Ga2STe2 (#44) by optB88-vdW => mean electron mass 0.16 electron masses